[WC] MoPt2-type VNi2, +1.5% shear, axes [010] and [100]: average DOS within approximately ±0.2 eV of the Fermi level = 0.853 states/eV per atom, average Fermi velocity = 3.485 10⁵ m/s, elastic strain energy = 1.179 meV per atom, σ_shear = 2.260 GPa
[SOGGA] FePtSe (space group P-3m1): spectral reflectance at 589 nm = 50.58 %, optical constant n at 589 nm = 3.146, extinction coefficient κ (λ = 589 nm) = 2.877, optical constant n at 193 nm = 1.544, extinction coefficient κ (λ = 193 nm) = 2.018
[PBEsol] CoPt3Ti3Al (space group C222): mean atomic volume = 14.5 Å³/atom
[MS2] Ti2PSn (space group P6_3/mmc): mean atomic volume = 17.8 Å³/atom
[r²SCAN] TiCoCu (space group I4mm), +2.4% biaxial strain in the (001) plane: magnetic moment = 0.22 Bohr magnetons per atom
[r²SCAN] Cr8N (space group P4_2/mnm), keeping the V8N lattice: K0 = 146 GPa
[r²SCAN] Ag2PtI3Br (space group Amm2), on the lattice of K2PtI3Br: mean nearest-neighbour (NN) spacing = 2.650 Å, average nearest-neighbor distance at the 8-coordinate Ag site = 3.630 Å
[LDA] Sr2Ca2Ga3GeN4 (space group Pm): average DOS within approximately ±0.4 eV of the Fermi level = 0.172 states/eV per atom